First-principles data

| formula | space group | case | theory | DOS within ~0.2 eV of EF [states/eV per atom] |
|---|---|---|---|---|
| (10-11)-oriented Ni₃Sn₄ surface | R-3m | 10.5 Å film | HSE | 0.390 |